Compound  Method  Remark  Result
L12-ordered CuAu3 (111) with an α-Al (111) overlayer  r²SCAN+rVV10  -  work of separation (WoS) 2.91 J/m^2; shortest interfacial contact distance 2.65 Å; Φ(Al) − Φ(CuAu3) -1.03 eV
orthorhombic Ca2Si (011) with a tetragonal Cu2HgGeS4 (110) overlayer  r²SCAN+rVV10  -  work of separation (WoS) 2.11 J/m^2; shortest interfacial contact distance 2.27 Å; interface dipole barrier 2.91 eV
tetragonal Ba4Sb2O (001) with a hexagonal MoS2 (0001) overlayer  r²SCAN+rVV10  -  work of separation (WoS) 0.474 J/m^2; shortest interfacial contact distance 3.24 Å; interface dipole barrier 0.859 eV
anosovite-type Ta3N5 (110) with an olivine-type BeAl2O4 (101) overlayer  r²SCAN+rVV10  -  work of separation (WoS) 2.12 J/m^2; shortest interfacial contact distance 1.64 Å; interface dipole barrier -0.00114 eV
cubic TaN (100) with a NiAs-type RhTe (10-11) overlayer  r²SCAN+rVV10  -  work of separation (WoS) 1.44 J/m^2; shortest interfacial contact distance 2.04 Å; Φ(RhTe) − Φ(TaN) 1.58 eV
cubic TiN (100) with a hexagonal MnSb (10-10) overlayer, coincidence cell 2  r²SCAN+rVV10  -  work of separation (WoS) 0.793 J/m^2; shortest interfacial contact distance 2.91 Å; Φ(MnSb) − Φ(TiN) 1.85 eV
hexagonal AlB2 (10-11) with a monoclinic ZrTe3 (001) overlayer, coincidence cell 4  r²SCAN+rVV10  -  work of separation (WoS) 0.739 J/m^2; shortest interfacial contact distance 2.81 Å; Φ(ZrTe3) − Φ(AlB2) 0.413 eV
cubic GaAs (110) with a cubic RbCl (110) overlayer  r²SCAN+rVV10  -  work of separation (WoS) 0.267 J/m^2; shortest interfacial contact distance 2.32 Å; interface dipole barrier -1.35 eV
orthorhombic SiSe2 (010) with a tetragonal SnO (001) overlayer  r²SCAN+rVV10  -  work of separation (WoS) 0.161 J/m^2; shortest interfacial contact distance 3.90 Å; interface dipole barrier 0.0371 eV
B1 KF (100) with a hexagonal Sr (0001) overlayer  r²SCAN+rVV10  this method failed a lab check: work of separation  work of separation (WoS) 0.238 J/m^2
hexagonal ZnO (11-20) with a rhombohedral CaSnF6 (01-12) overlayer  r²SCAN+rVV10  -  work of separation (WoS) 1.37 J/m^2; shortest interfacial contact distance 2.03 Å; interface dipole barrier 1.18 eV
β-ThCl4 (101) with a face-centered cubic Au (110) overlayer  r²SCAN+rVV10  this method failed a lab check: work of separation  work of separation (WoS) 0.472 J/m^2
Imma Zn2SnO4(100) [spinel (110)] on Fm-3m HfO2(110), fit 2  r²SCAN+rVV10  -  work of separation (WoS) 2.39 J/m^2; shortest interfacial contact distance 1.93 Å; interface dipole barrier 1.41 eV
orthorhombic KCuO2 (010) with a grossite CaAl4O7 (100) overlayer  r²SCAN+rVV10  -  work of separation (WoS) 0.877 J/m^2; shortest interfacial contact distance 2.39 Å; interface dipole barrier 1.86 eV
R-3m CuCrO2(01-12) on I-42d ZnSiAs2(101)  r²SCAN+rVV10  -  work of separation (WoS) 0.598 J/m^2; shortest interfacial contact distance 2.15 Å; interface dipole barrier -0.617 eV
P-3m1 MgI2(0001) on P-3m1 CaZn2P2(0001)  r²SCAN+rVV10  -  work of separation (WoS) 0.316 J/m^2; shortest interfacial contact distance 3.17 Å; interface dipole barrier -0.946 eV
cubic Laves phase MgCu2 (110) with a face-centered cubic Pt (111) overlayer, coincidence cell 2  r²SCAN+rVV10  -  work of separation (WoS) 3.89 J/m^2; shortest interfacial contact distance 2.40 Å; Φ(Pt) − Φ(MgCu2) 1.67 eV
face-centered cubic Pt (111) with a hexagonal MgB2 (0001) overlayer, coincidence cell 2  r²SCAN+rVV10  -  work of separation (WoS) 4.64 J/m^2; shortest interfacial contact distance 2.08 Å; Φ(MgB2) − Φ(Pt) 0.0115 eV
tetragonal CuGaSe2 (110) with a cubic Cu3VS4 (110) overlayer  r²SCAN+rVV10  -  work of separation (WoS) 0.724 J/m^2; shortest interfacial contact distance 2.30 Å; interface dipole barrier -0.339 eV
La2SiO5 (100) covered by Rh (001)  r²SCAN+rVV10  this method failed a lab check: a work of adhesion's change between two substrates  interfacial cleavage energy 1.52 J/m^2; work of adhesion (lesser of the work of separation and twice the metal surface energy) 1.52 J/m^2; equilibrium contact angle 120 °
tetragonal SnO2 (100) with a rhombohedral SmSI (0001) overlayer  r²SCAN+rVV10  -  work of separation (WoS) 0.190 J/m^2; shortest interfacial contact distance 3.17 Å; interface dipole barrier -0.271 eV
P21/c MoO2(10-1) on Pmc21 AlGaN2(100) [wurtzite (11-20)]  r²SCAN+rVV10  this method failed a lab check: work of separation  work of separation (WoS) 2.18 J/m^2
orthorhombic SrGd2O4 (100) with a trigonal Hf2N2S (0001) overlayer  r²SCAN+rVV10  -  work of separation (WoS) 1.15 J/m^2; shortest interfacial contact distance 1.99 Å; interface dipole barrier 2.95 eV
Fm-3m Li2Se(110) on F-43m LiAlGe(110)  r²SCAN+rVV10  -  work of separation (WoS) 1.24 J/m^2; shortest interfacial contact distance 2.54 Å; interface dipole barrier -1.11 eV
I4/mmm In(101) on Fm-3m Co2FeSi(100)  r²SCAN+rVV10  -  work of separation (WoS) 3.05 J/m^2; shortest interfacial contact distance 2.58 Å; Φ(In) − Φ(Co2FeSi) -0.307 eV
proustite Ag3AsS3 (11-20) with a cubic TiC (100) overlayer  r²SCAN+rVV10  this method failed a lab check: work of separation  work of separation (WoS) 0.973 J/m^2
Fm-3m CaF2(111) on Immm Sr2PdO3(101), fit 2  r²SCAN+rVV10  -  work of separation (WoS) 0.785 J/m^2; shortest interfacial contact distance 2.32 Å; interface dipole barrier 1.15 eV
cubic Na2S (111) with a tetragonal SrS2 (100) overlayer  r²SCAN+rVV10  -  work of separation (WoS) 0.400 J/m^2; shortest interfacial contact distance 2.65 Å; interface dipole barrier 1.35 eV
orthorhombic La2TiO5 (100) with a half-Heusler YPtSb (110) overlayer  r²SCAN+rVV10  -  work of separation (WoS) 1.37 J/m^2; shortest interfacial contact distance 2.11 Å; interface dipole barrier 0.619 eV
cubic Si (100) with an α-B6O (10-11) overlayer  r²SCAN+rVV10  -  work of separation (WoS) 2.97 J/m^2; shortest interfacial contact distance 1.80 Å; interface dipole barrier 0.231 eV
orthorhombic BaCu2S2 (100) with a tetragonal NbRu (111) overlayer  r²SCAN+rVV10  this method failed a lab check: work of separation  work of separation (WoS) 3.41 J/m^2
LaAlO3 (11−20) covered by TiN (001)  r²SCAN+rVV10  this method failed a lab check: a work of adhesion's change between two substrates  interfacial cleavage energy 1.14 J/m^2; work of adhesion (lesser of the work of separation and twice the metal surface energy) 1.14 J/m^2; equilibrium contact angle 111 °